Task: estimate the r2SCAN with a full core hole result for the O atom (of those within 4 Å) whose 1s level changes most at an O vacancy (charge +2) in a-InGaO (In:Ga = 1:1) (remark: such values missed their lab check; a learned potential made the glass; some sites aren't minima in HSE06; some sites include a lasting rearrangement of the glass).
Answer: ⟨E_onset⟩ of the O K edge (mean of 3 sites coordinated to 3 In, σ_abs = 0.25 Mb, broadening 1 eV, aligned to exp. ZnO peak) 531.17 eV, photon energy at which the O K-edge cross-section first reaches 0.25 Mb, averaged over the 9 sites bonded to 3 In and 1 Ga (1 eV broadening, calibrated to the measured ZnO peak) 531.82 eV, ⟨E_onset⟩ of the O K edge (mean of 3 sites coordinated to 4 In, σ_abs = 0.25 Mb, broadening 1 eV, aligned to exp. ZnO peak) 531.60 eV, photon energy at which the O K-edge cross-section first reaches 0.25 Mb, averaged over the 9 sites bonded to 1 In and 2 Ga (1 eV broadening, calibrated to the measured ZnO peak) 532.30 eV, spectral center of mass of the oxygen K-edge XAS within 528–548 eV, after 1 eV broadening and alignment to the measured ZnO peak, mean over 38 sites 538.47 eV and normalized first moment of the O K-edge XAS over 528–548 eV (1 eV broadening, energy axis aligned to the experimental ZnO peak, lowest of 38 sites) 537.88 eV

Task: estimate the rev-vdW-DF2 result for MoO2Br2 on the Si-terminated tetragonal MoSi2(112) surface at an initial H coverage of 7.3 atoms/nm² (1.24 nm² of surface per periodic cell) (remark: this method missed its lab check on clean surfaces; the surface itself rearranges; the layer rearranges into a higher form than its reference, and a lower one may exist; an adsorbed state may be short-lived).
Answer: shift in adsorption energy vs. the clean surface (positive if weaker) 0.14 eV

Q: What does DD-r2SCAN give for a Si–Mn defect pair (SiGa–MnGa) in wurtzite gallium mononitride in No. 186 (ground-state configuration in each charge state) (remark: not checked against measurements)?
A: The relaxation volume in charge state 0 is -1.1 Å^3, the rate of change of formation energy with (001) in-plane biaxial tensile strain at charge 0 is 30 meV/% and the strain derivative of the defect formation energy under uniaxial tension along [100], charge state 0 is 10 meV/%.

Q: What does rev-vdW-DF2 + harmonic transition-state theory give for O penetration into NiAl(110) (Al/Ni termination) (4 O adatoms per cell (5.7 per nm²), the least tightly bound one going from its lowest-energy adsorbed state to its lowest-energy absorbed state up to 2.15 Å deep, the rest staying on the surface) (remark: not checked against measurements; metastable, as a structure with another adatom moved lies lower; the saddle leads to a state with another adatom moved)?
A: The log₁₀(k/s⁻¹) at 200 °C is -6.1, the log₁₀(k/s⁻¹) at 300 °C is -2.8 and the log₁₀(k/s⁻¹) at 400 °C is -0.5.

Q: What does LAK on r2SCAN geometries give for an O atom (neighbours Ga at 1.81 Å (which has 4 O), In at 2.15 Å (6 O), In at 2.17 Å (4 O); 2.85 Å from the defect) at an O vacancy holding one H (charge -1; as H on metal; the missing O was bonded to 2 In, 1 Ga and 1 Zn; nearest metals Ga at 2.1 Å, In at 2.1 Å, Zn at 2.5 Å, In at 2.5 Å and In at 3.6 Å) in amorphous InGaZnO_x (In/Ga/Zn molar ratio 3/2/1) (remark: such values missed their lab check; a learned potential made the glass; metals trap two of the electrons, and in HSE06 such forms are almost never as stable as charge +1; includes a lasting rearrangement of the glass)?
A: The electric quadrupole coupling constant C_Q of the O-17 nucleus is 4.56 MHz and the EFG asymmetry parameter η is 0.33.

Task: estimate the HISS result for interstitial O near the interface of orthorhombic Hf0.5Zr0.5O2(100) on amorphous SiO2 (3.0 Å into the orthorhombic Hf0.5Zr0.5O2 from interface 2, bonded to 1 Hf + 2 Zr at charge +1, bonded to 1 Hf + 2 Zr at charge -2) (remark: one site in one model; the defect moves or rebonds away from this site; its depth differs with its charge; the same calculation in HSE06 missed its lab check).
Answer: CTL (0/-2) relative to the o-Hf0.5Zr0.5O2 VBM 3.01 eV

Task: estimate the PBEsol on HSE06 geometries result for Al-site Cr (CrAl) in alpha-aluminum(III) oxide (charge -1, spin 2, about C1 symmetry, nucleus: Cr with 6 O at 1.97 to 2.20 Å, part of the defect and with the most spin) (remark: not checked against measurements).
Answer: C_Q(⁵³Cr) -33.5 MHz

Task: estimate the rev-vdW-DF2 result for an ordered monolayer of the carboxylic acid C12H24O3 (R-COOH → RCOO* + ½ H2, R = 11-hydroxyundecyl) on bare Ir(111) substrate (3.93 molecules per square nanometre, with 1 in the computational cell).
Answer: number of gauche dihedrals in the tail chains 0 per cell, average number of bonds formed with the substrate 2 per molecule and bond length ⟨r(O_mol–Ir_surf)⟩ 2.11 angstrom

Task: estimate the DFT (PBEsol) result for Mo45Si30N25 (amorphous) (liquid-quenched) (remark: a learned potential made the glass).
Answer: mass density 7.07 g/cm^3

Q: What does optB86b-vdW on r2SCAN geometries give for the Mn interstitial (Mn_{i}) in tantalum(III) nitride in No. 189 (remark: not checked against measurements; may not be converged with the cell's size)?
A: The E_sol(Mn) vs. bulk Mn is 6.62 eV.

Task: estimate the hybrid DFT (HSE06) result for fluorine incorporated in place of oxygen in an amorphous oxide of In, Ga and Zn in the atomic ratio 3:1:2 (substitutional on O, original coordination Zn 1.94 Å / Ga 1.95 Å / Zn 2.06 Å / In 2.24 Å) (remark: a learned potential made the glass; not checked against measurements; one site in one model; one of its charges may have a lower form; may include the glass's own relaxation; includes a lasting rearrangement of the glass; in a larger cell the conduction band may take its electrons).
Answer: E_CBM - E(1+/1-) -1.85 eV

Task: estimate the transition-state theory with Eckart tunneling on ωB97M-V//ωB97X-D3(BJ) result for the gas-phase ligand-exchange reaction MoO2F2 + SiCl4 → MoO2ClF + SiCl3F (remark: not checked against measurements).
Answer: decadic logarithm of the fraction of reactive collisions in the infinite-pressure limit at 100 °C -14.2, decadic logarithm of the fraction of reactive collisions in the infinite-pressure limit at 200 °C -12.3, decadic logarithm of the fraction of reactive collisions in the infinite-pressure limit at 300 °C -11.1 and decadic logarithm of the fraction of reactive collisions in the infinite-pressure limit at 400 °C -10.2

Q: What does r2SCAN+rVV10 give for Hf adatom on free-standing 1H-MoTe2 monolayer with a Mo monovacancy (at the relaxed adatom position)?
A: The Bader charge on the Hf atom is 1.66 e and the minimum Hf–Te distance is 2.82 angstrom.

Task: estimate the DFT (r2SCAN) result for a Ga atom (bonded to 4 O; to 5 O without the defect; 2.92 Å from the defect) at interstitial H (charge +1; as a hydroxyl; nearest metals In at 2.5 Å, In at 2.6 Å, In at 2.8 Å, Ga at 2.9 Å and In at 3.0 Å) in a-InGaO (In:Ga = 2:1) (remark: such values missed their lab check; a learned potential made the glass; includes a lasting rearrangement of the glass).
Answer: ⁷¹Ga NMR quadrupolar coupling parameter C_Q -17.5 MHz and EFG asymmetry parameter η 0.57

Q: What does TASK give for substitutional N on the O site near the a-SiO2/a-InGaZnO4 interface, model 2 (3.5 Å deep in a-InGaZnO4, measured from interface 2) (remark: one site in one model; the glass itself may hold the carrier; includes a wider rearrangement of the stack; the same calculation in HSE06 missed its lab check)?
A: The +3/0 trap level above the valence band edge of amorphous InGaZnO4 is 0.40 eV.

Task: estimate the HISS result for Ge on Zn's site in zinc-blende ZnSe in F-43m (net spin 0 μB at charge +2 and 1 μB at charge +1) (remark: such values missed their lab check).
Answer: reorganization energy in charge state +2, from the optimized geometry of charge state +1 0.63 eV, Huang–Rhys factor S for relaxation in charge state +2 from the geometry of charge state +1 27, energy of the effective phonon mode at charge +2, 1D configuration coordinate for the +2/+1 transition 23 meV, reorganization energy in charge state +1, from the optimized geometry of charge state +2 0.66 eV, Huang–Rhys factor S for relaxation in charge state +1 from the geometry of charge state +2 31 and energy of the effective phonon mode at charge +1, 1D configuration coordinate for the +2/+1 transition 21 meV

Q: What does LAK on r2SCAN geometries give for an O atom (neighbours In at 2.08 Å (which has 4 O), In at 2.26 Å (4 O), In at 2.26 Å (6 O); 2.29 Å from the defect) at an O vacancy (charge 0; the missing O was bonded to 4 In; nearest metals In at 1.8 Å, In at 1.9 Å, In at 2.3 Å, In at 2.8 Å and Zn at 3.8 Å) in amorphous InGaZnO_x (In/Ga/Zn molar ratio 3/1/1) (remark: such values missed their lab check; a learned potential made the glass; the structure isn't a minimum in HSE06; includes a lasting rearrangement of the glass)?
A: The electric quadrupole coupling constant C_Q of the O-17 nucleus is 5.98 MHz and the EFG asymmetry parameter η is 0.37.

Task: estimate the DFT (r2SCAN) result for an O atom (bonded to 3 In and 1 Ga; 2.27 Å from the defect) at interstitial H (charge -1; as a hydroxyl; nearest metals In at 2.4 Å, Ga at 2.6 Å, In at 2.6 Å, In at 2.7 Å and In at 2.8 Å) in a-InGaO (In:Ga = 3:1) (remark: not checked against measurements; a learned potential made the glass; it may ionize in a larger cell; metals trap two of the electrons, and in HSE06 such forms are almost never as stable as charge +1; without the cell's charged background, about 0.2 eV higher per unit of positive charge; with the core hole its sign may differ).
Answer: initial-state O 1s core-level binding energy shift relative to the O average in the defect-free film 0.11 eV and initial-state chemical shift of the O 1s XPS binding energy from the same atom's defect-free value 0.00 eV

Task: estimate the r2SCAN ΔSCF on r2SCAN+rVV10 geometries result for a surface Ga atom (bonded to 4 O, and to F of the adsorbate; 1.8 Å below the adsorbate-free surface's top heavy atom) beside intact adsorbed MoF6 on β-phase Ga2O3 (010) facet with a hydroxyl layer of 5.8 terminally bound and 5.8 bridge-bonded OH per nm² (surface coverage 0.73 nm⁻²) (remark: its lab check passed, but had no case like this; at best metastable, as a reacted form is lower; a bond of the surface opens).
Answer: XPS chemical shift of Ga 2p3/2 from the substrate component 0.48 eV, initial-state part of BE(Ga 2p3/2) − BE(substrate Ga 2p3/2) 0.30 eV and final-state contribution to the Ga 2p3/2 core-level shift relative to the substrate peak 0.18 eV

Q: What does DFT (r2SCAN) give for diffusion of the F interstitial or interstitialcy along the Σ3 (111)[1-10] symmetric tilt grain boundary in rock-salt TiN (remark: not checked against measurements)?
A: The migration energy barrier in the [1-10] direction is 2.46 eV, the migration energy barrier in the [11-2] direction is 2.46 eV, the excess migration barrier over bulk for the easiest direction is 1.32 eV and the migration barrier in the easiest direction minus the bulk's, plus the segregation energy is -0.88 eV.

Q: What does HISS give for C on O's site with added H near the interface of amorphous HfO2 on amorphous In3GaZn2O8 (2.5 Å into the amorphous In3GaZn2O8 from interface 1) (remark: one site in one model; the glass itself may hold the carrier; the passivant doesn't stay bonded at the defect; includes a wider rearrangement of the stack; its depth differs with its charge; the same calculation in HSE06 missed its lab check)?
A: The +7/+5 trap level above the valence band edge of amorphous In3GaZn2O8 is 2.55 eV and the +5/+3 trap level above the valence band edge of amorphous In3GaZn2O8 is 2.79 eV.

Q: What does r2SCAN+rVV10 give for the reaction Hf* + 4 F* + 2 Ga(NMe2)3(g) → Hf vacancy + HfF2(NMe2)2(g) + 2 GaF(NMe2)2(g) at a top Hf atom (originally bonded to 6 F; already out on the surface, 6.3 Å from its lattice site) on F-terminated m-HfO2(-111) (18.3 F nm⁻²) (for a reconstructed variant of the surface, lateral cell area 1.31 nm²) (remark: this method missed its lab check on which materials etch; the surface has many rebuilt forms, and lower ones may exist; the surface is metastable, as it has a lower form)?
A: The net reaction energy per atom removed is 3.38 eV.

Task: estimate the HSE06 on r2SCAN geometries result for a Zn atom (bonded to 4 O; 3.74 Å from the defect) at an O vacancy (charge 0; the missing O was bonded to 1 Ga and 2 Zn; nearest metals Zn at 1.4 Å, Ga at 1.7 Å, Zn at 1.9 Å, Ga at 3.1 Å and Ga at 3.4 Å) in amorphous Ga-Zn oxide (Ga:Zn = 1:1) (remark: such values missed their lab check; a learned potential made the glass).
Answer: electric quadrupole interaction constant C_Q(⁶⁷Zn) 39.0 MHz

Task: estimate the RPBE//rev-vdW-DF2 result for the elementary step Al(C2H5)3* → Al(C2H5)2* + C2H5* over the Al termination of Al3Ta(110) in the presence of preadsorbed chlorine (7.2 atoms/nm²) (1.4 nm² of surface per periodic cell) (remark: the surface itself rearranges; the layer rearranges into a lower form than its reference; the barrier may be far too high, as the path may not begin at the reactant's lowest pose; counts from the reactant's rearranged layer; the top may be too high, as its layer is in a higher form than the reactant's; may include a further rebuilding of the surface; the reactant is unbound in this method, so this means little).
Answer: activation energy from the adsorbed reactant 0.54 eV

Q: What does r2SCAN with a full core hole give for an O atom (of a hydroxyl; neighbours Zn at 2.09 Å (which has 4 O), In at 2.16 Å (6 O), Zn at 2.18 Å (6 O); H at 0.977 Å; 0.98 Å from the defect) at interstitial H (charge +1; as a hydroxyl; nearest metals Zn at 2.4 Å, Zn at 2.6 Å, In at 2.7 Å, In at 2.7 Å and In at 2.8 Å) in amorphous InGaZnO_x (In/Ga/Zn molar ratio 2/2/1) (remark: such values missed their lab check; a learned potential made the glass)?
A: The O K-edge onset energy relative to that of the same atom in the defect-free cell is 2.19 eV and the ΔE_centroid (O K-edge XAS, relative to the same atom without the defect) is 0.70 eV.

Q: What does r2SCAN+rVV10 give for a surface Hf atom (bonded to 4 F and 4 O; 2.2 Å below the adsorbate-free surface's top heavy atom) beside intact adsorbed trisilylamine on fluorinated monoclinic HfO2(-111), with 18.3 F per nm² (coverage 0.76 per nm²) (remark: the surface is metastable, as it has a lower form; a bond of the surface opens)?
A: The shortest Hf–F bond length is 1.90 angstrom, the longest Hf–F bond length is 2.22 angstrom, the shortest Hf–O bond length is 2.10 angstrom and the longest Hf–O bond length is 2.41 angstrom.

Q: What does HSE06 ΔSCF on r2SCAN+rVV10 geometries give for a Cl atom (in Cl5Si2; bonded to Si; one of 5 alike) of the adsorbed product of the step O-H* + Si2Cl6 → O-Si(SiCl3)Cl2* + HCl (SiCl3 = trichlorosilyl) on hydroxylated (001) face of anatase-phase TiO2 bearing 4.7 terminal OH groups per square nanometer (surface coverage 0.78 nm⁻²) (remark: its lab check passed, but had no case like this; the real surface's full reconstruction is left out; the product may have lower forms)?
A: The Cl 2p3/2 core ionization energy (relative to the vacuum level of the surface with no adsorbate, calibrated using one experimental peak) is 205.34 eV.

Q: What does rev-vdW-DF2 give for an ordered monolayer of C6H6O (R-OH → RO* + ½ H2, R = phenyl) on bare Au(111) (4.58 molecules per nm², 2 per cell) (remark: this kind of calculation missed its lab check; such changes were mostly too negative; without the herringbone reconstruction)?
A: The work function shift ΔΦ on coating is -0.66 eV.

Q: What does r2SCAN+rVV10 give for a single Ti adatom on monolayer h-BN under 1.5% of biaxial tension?
A: The shortest adatom–N bond length at the saddle point of the hop with the lowest activation energy is 2.38 angstrom, the adatom height at the transition state of the easiest hop, relative to the clean surface's outermost atom is 2.33 angstrom, the Bader partial charge at the lowest-barrier hop's transition state is 0.33 e and the absolute Hirshfeld spin moment of the adatom at the saddle point of the easiest hop is 3.37 μB.

Task: estimate the optB86b-vdW on r2SCAN geometries result for Zr diffusion via vacancies in zirconium(IV) carbide in No. 225 (self-diffusion, chemical potentials bounded by the elemental phases or spontaneous vacancy formation, competing compounds not considered) (remark: the same calculation in r2SCAN missed its lab check; a lower resting form isn't counted; diffusion in real samples may be far faster).
Answer: Zr-rich activation energy for diffusion via equilibrium vacancies 12.15 eV and C-rich activation energy for diffusion via equilibrium vacancies 10.96 eV

Task: estimate the G0W0@ωB97X-D3(BJ)//ωB97X-D3(BJ) result for gaseous GeMeI3 (name: triiodo(methyl)germane).
Answer: ionization energy of occupied level 7, counted from the highest, degenerate levels grouped 15.2 eV and ionization energy of occupied level 8, counted from the highest, degenerate levels grouped 16.6 eV

Q: What does DFT (r2SCAN) give for an O atom (bonded to 2 Ga and 1 Zn; to 2 Ga and 2 Zn without the defect; 2.82 Å from the defect) at an O vacancy (charge +2; the missing O was bonded to 2 Ga and 1 Zn; nearest metals Ga at 2.5 Å, Zn at 2.7 Å, Ga at 2.7 Å, Ga at 2.9 Å and Ga at 3.1 Å) in amorphous InGaZnO_x (In/Ga/Zn molar ratio 1/2/1) (remark: not checked against measurements; a learned potential made the glass; without the cell's charged background, about 0.2 eV higher per unit of positive charge; with the core hole its sign may differ)?
A: The initial-state O 1s core-level binding energy shift relative to the O average in the defect-free film is 0.54 eV and the initial-state chemical shift of the O 1s XPS binding energy from the same atom's defect-free value is 0.21 eV.